EtSH adsorbed on bare tetragonal W2N(001), of the β-Mo2N type, coverage 0.68 per nm², intact by vdW-DF2 (remark: the surface is metastable, as it has a lower form; at best metastable, as a reacted form is lower in r2SCAN+rVV10) -> shortest interfacial S-W bond, adsorbate S to substrate W 2.56 Å